At the HSE06 level, FeLaSi3 (I4mm) (under uniaxial strain of -4.5% in the [110] direction) shows a DOS within ~0.2 eV of E_F of 0.316 states/eV per atom.

According to BLYP, TaFeBa2O6 (P4/mmm) (-1.6% (001) biaxial strain) (remark: not the ground state) has a DOS within ~0.2 eV of E_F of 0.215 states/eV per atom, an electron spin polarization in an energy window around E_F of -61.55 %, a largest atomic spin magnetic moment of 3.539 μ_B, a strain energy per atom of 6.309 meV/atom and an average in-plane normal stress (+ tensile, − compressive) of -4.695 GPa.

According to mTASK, Cu2BaO3 (Cmmm) has a DOS within ~0.2 eV of E_F of 0.270 states/eV per atom.

At the SOGGA level, MoCsSeO6 (P312) (same cell size and shape as CsMoTeO6) shows a DOS within ~0.2 eV of E_F of 0.178 states/eV per atom.

According to GGA-PBEsol, Cu4PtNb (F-43m) (+3.6% (001) biaxial strain) has a DOS within ~0.2 eV of E_F of 0.614 states/eV per atom, a strain energy per atom of 31.48 meV/atom and an average in-plane normal stress (+ tensile, − compressive) of 10.48 GPa.

According to r²SCAN, PtCr3 (Pm-3m) has a DOS within ~0.2 eV of E_F of 1.102 states/eV per atom, an average Fermi velocity of 4.000 10⁵ m/s, a G_H of 130.4 GPa, a VRH Young's modulus of 339.5 GPa, a stiffness matrix element C11 of 387.1 GPa and a stiffness matrix element C12 of 233.0 GPa.

According to r²SCAN, AlCu5Co2 (R-3m) has a DOS within ~0.2 eV of E_F of 0.455 states/eV per atom, an electron spin polarization in an energy window around E_F of -37.09 % and a largest atomic spin magnetic moment of 1.931 μ_B.

At the LDA level, IrNO2F6 (Cmmm) shows a DOS within ~0.2 eV of E_F of 0.704 states/eV per atom, an electron spin polarization in an energy window around E_F of -99.85 % and a largest atomic spin magnetic moment of 1.165 μ_B.